Calculated properties

Crystal, Symmetry, System, Theory, Result
ordered Hf0.5Ti0.5Si(100) surface, Pmn21, 5.5 Å slab, GGA-PBEsol, workfunction 4.0 eV
Ga3As2Sb, Imm2, "(010) surface, 18.5 Å film", GGA-PBEsol, valence band maximum below the vacuum level 4.6 eV